Within r²SCAN, tetragonal Sn3AgRh4Sr2 (space group P-4m2, No. 115) is found to have a NN Rh–Sn separation of 2.60 Å, a NN Rh–Ag separation of 2.68 Å and a NN Sr–Rh separation of 3.39 Å. Within r²SCAN, orthorhombic Ru2SrC2 (space group Fddd, No. 70) is found to have a CIELAB lightness of 74, a CIE 1976 a* coordinate of 0.00, a CIE 1976 b* coordinate of 0.00 and a CIELAB chroma of 0.00. SrSc2Ni3 (space group P4/mmm) was studied in r²SCAN, where its electric field gradient V_zz at Sr equals -10.1 ×10²¹ V/m², its asymmetry parameter of the electric field gradient at Sr equals 0.00, its magnitude of e²qQ/h at the Sr site equals 74.2 MHz, its highest nuclear quadrupole resonance frequency of strontium equals 12.4 MHz, its electric field gradient V_zz at Sc equals 2.11 ×10²¹ V/m² and its asymmetry parameter of the electric field gradient at Sc equals 0.00. Within r²SCAN, rhombohedral GaBi6O12 (space group R-3, No. 148) is found to have an average atomic basin volume of bismuth from Bader analysis of 16.9 Å^3, an average atomic basin volume of gallium from Bader analysis of 7.4 Å^3 and an average atomic basin volume of oxygen from Bader analysis of 13.8 Å^3. trigonal W2FeTlO8 (space group P-3m1, No. 164) was studied in HSE, where its theoretical bandgap equals 3.72 eV. Sr6Co3FeO12 (space group C2) was studied in HSE (remark: In HSE06's run a moment on Co fell from 1.80 to 0.01 μB. In many like cases that we examined, a state that kept its moment lay lower in HSE06, so this gap may be a higher state's, and far off), where its theoretical bandgap equals 2.69 eV. Within r²SCAN, hexagonal Ga3AgLa3Ge2 (space group P-62m, No. 189) is found to have an electric field gradient V_zz at Ga of -4.93 ×10²¹ V/m², an asymmetry parameter of the electric field gradient at Ga of 0.44, a magnitude of e²qQ/h at the Ga site of 20.4 MHz, a highest nuclear quadrupole resonance frequency of gallium of 10.5 MHz, an electric field gradient V_zz at Ge of -15.0 ×10²¹ V/m² and an asymmetry parameter of the electric field gradient at Ge of 0.00. Y4GaAsSe2 (space group P2/m) was studied in r²SCAN, where its average volume per atom equals 24.8 Å³ per atom.